- restructured amorphous InGaZnO4 surface bearing OH groups following uptake of 5.2 HCl per nm², removal of one surface atom as GaCl3(g), 1.16 nm² slab cell: r2SCAN+rVV10 (remark: not checked against measurements; a rebuilt layer, which a real surface needn't reach; an upper bound; one patch of a glass that a learned potential made) ΔE_removal at the most favorable site found, with any ligands drawn from the surface 4.72 eV
- Si0.5Ge0.5(100)-(2×1) with one H per dimer atom, after taking up 4.9 HF per nm², removal of one surface atom as GeH2(g), 1.23 nm² slab cell: HSE06//r2SCAN+rVV10 (remark: not checked against measurements; a rebuilt layer, which a real surface needn't reach; an upper bound; one random arrangement of the alloy) ΔE_removal at the most favorable site found, with any ligands drawn from the surface 2.71 eV